Compound	Space group	Case	Theory	Remark	Result
hydroxylated monoclinic HfO2(-111), with 2.3 terminal OH, 2.3 bridging OH and 2.3 H2O per nm²	-	band of the wag of OH2 bonded to Hf (mixed with the rock of OH2 bonded to Hf; the higher in wavenumber of 2 such; 3 modes per cell), 1.3 nm² cell	PBEsol	not checked against measurements; rough, from few k-points	IR intensity per cell summed over both in-plane directions 320 km/mol
polar Pca2₁ Hf<sub>0.5</sub>Zr<sub>0.5</sub>O<sub>2</sub> containing Ga on 6.25% of cation sites together with compensating O-site vacancies on 1.56% of O sites	-	film orientation (001), biaxial strain -1%, alloy model: one Hf<sub>15</sub>Zr<sub>15</sub>Ga<sub>2</sub>O<sub>63</sub> SQS, domain state: single, tensor axes: 1 = long axis, 3 = P direction from the fluorite reference	LDA	not checked against measurements	stiffness matrix element C44 75 GPa; stiffness matrix element C55 78 GPa; stiffness matrix element C66 121 GPa
unimolecular decomposition SnOCl⁻ → O + SnCl⁻ in vacuum	-	-	ωB97M-V//ωB97X-D3(BJ)	not checked against measurements	dissociation energy (T = 0 K) 5.23 eV
tetragonal P42/nmc phase of ZrO<sub>2</sub> with Sn on 3.12% of the cation sublattice and charge-uncompensated vacancies on 3.12% of the O sublattice	-	fully relaxed Zr<sub>31</sub>SnO<sub>62</sub> supercell, one special quasi-random structure	PBEsol	the same calculation in r2SCAN+rVV10 missed its lab check	relative energy (polar Pca2_1 phase = 0) 4.5 meV per formula unit
Ba-doped SrTiO<sub>3</sub> perovskite (1 Ba replacing Sr per 4 f.u.)	-	(001) film at -3% biaxial strain, space group Cmm2	DD-PBE0 on r²SCAN+rVV10 geometries	not checked against measurements; for one orientation of the dopants	calculated electronic band gap 3.61 eV
amorphous SiO2 with 4.1 OH per nm²	-	reaction OH* + EtSH → SEt* + H2O (surface group's replacement), 1.45 nm² cell	r²SCAN+rVV10	not checked against measurements; one patch of a glass that a learned potential made	ΔE<sub>ads</sub> before reaction (negative if bound) -0.76 eV; reaction energy after desorption of the gaseous product, relative to the separated reactants 0.69 eV; reaction energy ΔE, separated reactants → separated products, at the most favorable site found 0.39 eV; E(adsorbed products) − E(separated reactants), before desorption 0.25 eV; desorption energy of the gaseous product 0.44 eV
HfO<sub>2</sub> (polar orthorhombic, No. 29) doped with Lu and Nb on 12.5% and 12.5% of the cation sites respectively	-	all stresses relaxed to zero, one SQS model Hf<sub>24</sub>Lu<sub>4</sub>Nb<sub>4</sub>O<sub>64</sub>, homogeneous (not domain-wall) switching with polar and spacer layers swapped	LDA	the same calculation in r2SCAN+rVV10 missed its lab check; another path to the same state is lower; real films switch at far lower fields	forward intrinsic coercive field (maximum-slope estimate from the switching path) 14.1 MV/cm; intrinsic E<sub>c</sub> from the steepest slope of the path (backward) 17.9 MV/cm
rutile SnO2	P42/mnm	N on O's site next to interstitial H, charge 0, atom: N with 1 H at 1.03 Å, 3 Sn at 2.10 to 2.12 Å and 1 O at 2.69 Å, part of the defect	r²SCAN ΔSCF	such values missed their lab check	N 1s binding energy minus that of nitrogen substituting for oxygen in charge state -1 2.25 eV; N 1s BE shift due to initial-state effects, relative to the N-on-O defect at q = -1 1.87 eV; final-state screening term in ΔE<sub>B</sub>(N 1s) relative to N_O(q = -1) 0.38 eV
amorphous Ta<sub>2</sub>O<sub>5</sub> with 4.7 OH/nm²	-	reaction C2H3O2* + H2 → AcOH + H* at a full inhibitor layer of acetic acid (bound by AcOH + OH* → C2H3O2* + H2O; 3.9 per nm²), A = 1.27 nm² per cell	r²SCAN+rVV10	one patch of a glass that a learned potential made; the reference surface relaxed to a lower form; the slab has a lower form	QTAIM charge of the reacting Ta atom at the transition state 2.98 e; QTAIM charge of the reacting C atom at the transition state 1.65 e
gas-phase ligand-exchange reaction TaF<sub>5</sub> + SiH(CH<sub>3</sub>)<sub>3</sub> → TaHF<sub>4</sub> + SiF(CH<sub>3</sub>)<sub>3</sub>	-	-	ωB97M-V//ωB97X-D3(BJ)	-	Eckart transmission coefficient for the highest-energy transition state at 100 °C 1; Eckart transmission coefficient for the highest-energy transition state at 200 °C 1; Eckart transmission coefficient for the highest-energy transition state at 300 °C 1; Eckart transmission coefficient for the highest-energy transition state at 400 °C 1
polar Pca2₁ ZrO<sub>2</sub> containing Bi on 6.25% of cation sites together with compensating O-site vacancies on 1.56% of O sites	-	fully relaxed (zero stress), one Zr<sub>30</sub>Bi<sub>2</sub>O<sub>63</sub> SQS realization, single ferroelectric domain, Voigt axes 1 ∥ long lattice vector and 3 ∥ P counted from fluorite	PBEsol	not checked against measurements	stiffness matrix element C44 77 GPa; stiffness matrix element C55 74 GPa; stiffness matrix element C66 105 GPa
CO(ads) → C(ads) + O(ads) on NiSi(111) with Ni/Si termination	-	-	harmonic transition-state theory on r²SCAN+rVV10//rev-vdW-DF2	the same calculation in rev-vdW-DF2 missed its lab check on barriers	base-10 logarithm of the forward reaction rate constant in s⁻¹ at 200 °C 3.2; base-10 logarithm of the forward reaction rate constant in s⁻¹ at 300 °C 4.7; base-10 logarithm of the forward reaction rate constant in s⁻¹ at 400 °C 5.8; reactive sticking coefficient at 300 °C (log10) -2.3
amorphous In-Ga-Zn oxide (In:Ga:Zn = 3:1:2)	-	Zn atom (neighbours O at 1.98, 2.00, 2.09 and 2.33 Å; H at 1.67 Å; nearest metal Ga at 2.99 Å; 1.67 Å from the defect) at an O vacancy holding one H (charge -1; as H on metal; the missing O was bonded to 2 In, 1 Ga and 1 Zn; nearest metals Ga at 1.9 Å, Zn at 1.9 Å, In at 2.1 Å, In at 2.3 Å and In at 3.7 Å)	r2SCAN	not checked against measurements; a learned potential made the glass; metals trap two of the electrons, and in HSE06 such forms are almost never as stable as charge +1; without the cell's charged background, about 0.2 eV higher per unit of positive charge; with the core hole its sign may differ	Zn 1s binding energy shift in the initial-state approximation, relative to the Zn mean in the pristine film 0.48 eV; Zn 1s binding energy shift without final-state effects, relative to the same atom in the absence of the defect 0.52 eV
initially bare Ir(111), after adsorbing 7.9 I per nm²	-	0.76 nm² cell	r²SCAN+rVV10	from a provisional projection	average back-bond ICOHP to Ir before surface modification (bonds that stay intact, surface Ir that receives 1 added I) -1.53 eV; mean ICOHP per intact Ir–Ir back bond in the modified surface, surface Ir carrying 1 added I -1.48 eV
Nb3Bi	Pm-3n	r2SCAN structure	r²SCAN + SOC + Boltzmann transport with a constant mean free path	the same calculation in r2SCAN missed its lab check; the mean Hall coefficient's sign depends on the scattering that is assumed	ordinary R<sub>H</sub> (295 K, B → 0) 6.24 ×10⁻¹⁰ m³/C
one V atom on a free-standing 1H-MoS<sub>2</sub> sheet with an isolated Mo vacancy	-	-	r²SCAN+rVV10	not checked against measurements; leaving the opening costs more	permeation barrier across the sheet, referenced to the lowest-energy site 5.91 eV
neutral Si–Ge bond hydrolysis in SiHF<sub>2</sub>–GeH<sub>3</sub> (SiGe cluster model) in water	-	3 additional explicit water molecules, pure water, associative mechanism	PBE0-D3(BJ)/SMD//B3LYP-D4	this method missed its lab check; ωB97M-V's barriers for Ge and SiGe are far above those from measured etch rates	free energy of activation ΔG<sub>act</sub> (25 °C, max. rise from reactants or any prior minimum) 65.1 kJ mol⁻¹; log₁₀(k<sub>TST</sub>/s⁻¹) per bond (pure H₂O, 25 °C) 1.4
RuO<sub>4</sub>(a) → RuO<sub>3</sub>(a) + O(a) on the Ru(10-15) facet	-	-	rev-vdW-DF2	this method missed its lab check; it probably has a faster way to split	activation energy (E<sub>a</sub>) relative to the adsorbed reactant state 0.10 eV; energy of the activated complex relative to the reactant in the gas phase -6.46 eV
wurtzite Al<sub>0.75</sub>Sc<sub>0.25</sub>N alloyed with Y at 16.7% of the cation sites	-	(0001)-oriented film at +1% epitaxial strain, biaxial, one Al<sub>28</sub>Sc<sub>12</sub>Y<sub>8</sub>N<sub>48</sub> special quasirandom structure, uniform switching through the hexagonal layered (h-BN-type) phase	HSE06 on r²SCAN+rVV10 geometries	-	calculated electronic band gap (at the transition state) 2.37 eV
gas-phase dissociation SnH3(OiPr) → SnH3 + OiPr	-	-	B2GP-PLYP-D3(BJ)//ωB97X-D3(BJ)	not checked against measurements	bond strength (BDE, 0 K) 3.40 eV
Ag substituting for Ta in amorphous Ru<sub>50</sub>Ta<sub>50</sub>	-	site-averaged	RPBE on r²SCAN geometries	not checked against measurements; a learned potential made the glass; only 2 sites gave a value	E<sub>sub</sub> with μ_Ag and μ_Ta set to the bulk elements 1.39 eV
periclase (magnesium oxide)	-	B-B pair (B<sub>Mg</sub>–B<sub>Mg</sub>), charge 0, C2 symmetry, local vibrational mode: the 2nd highest of 6, shared by the defect's B and B	RPBE at r²SCAN's lattice	its lab check passed, but had no case like this; the structure may be metastable in r2SCAN	harmonic vibrational wavenumber 880 cm-1
amorphous 2:2:1 indium-gallium-zinc oxide	-	Zn atom (bonded to 4 O at 1.93 to 2.15 Å), no defects, quench #7	LAK on r²SCAN geometries	such values missed their lab check; a learned potential made the glass	⁶⁷Zn quadrupolar coupling constant C_Q 23.8 MHz
the reaction chain-C6* → CCCCC* + C* on Al-terminated Al3Ti(110)	-	chain-C6: a chain of bare carbon atoms	RPBE//rev-vdW-DF2	not checked against measurements	surface reaction energy ΔE, each adsorbate in its own cell 0.45 eV